Computed values

We ran r²SCAN+U on triclinic V<sub>6</sub>O<sub>11</sub> in P-1, #2 and found that its lowest optical phonon frequency at Γ is 122 cm-1.
We ran r²SCAN+rVV10 on tetragonal AgZn<sub>2</sub>InTe<sub>4</sub> in I-42m, #121 and found that its lowest optical phonon frequency at Γ is 40 cm-1, its ω<sub>max</sub>(Γ) with LO–TO splitting is 193 cm-1 and its polar coupling factor 1/ε(∞) − 1/ε(0) is 0.0257.
We ran r²SCAN+U on Gd2Mo2O7 in I41/a and found that its lowest optical phonon frequency at Γ is 49 cm-1.
When tetragonal Y<sub>2</sub>BC<sub>2</sub> in I4/mmm, #139 is calculated with DFT-PBEsol, the lowest optical phonon frequency at Γ is 133 cm-1, the highest zone-centre vibrational wavenumber excluding the longitudinal-optical (LO) shift is 1284 cm-1 and the root-mean-square vibrational frequency is 492 cm-1.
We ran r²SCAN+rVV10 on triclinic La<sub>3</sub>InTe<sub>6</sub> in P-1, #2 and found that its lowest optical phonon frequency at Γ is 33 cm-1, its ω<sub>max</sub>(Γ) with LO–TO splitting is 182 cm-1 and its average frequency of the IR-active modes is 96 cm-1.
When 3R-cuprous ferrite is calculated with r²SCAN+U, the lowest optical phonon frequency at Γ is 123 cm-1.
We ran r²SCAN+U on monoclinic Mg<sub>3</sub>FeO<sub>4</sub> in C2/m, #12 and found that its lowest optical phonon frequency at Γ is 142 cm-1.
We ran r²SCAN+U on monoclinic FeIn<sub>3</sub>Ti<sub>2</sub>O<sub>10</sub> in P2<sub>1</sub>, #4 and found that its lowest optical phonon frequency at Γ is 70 cm-1.
We ran r²SCAN+U on Mg2NiNb2O8 in C2/c and found that its lowest optical phonon frequency at Γ is 108 cm-1.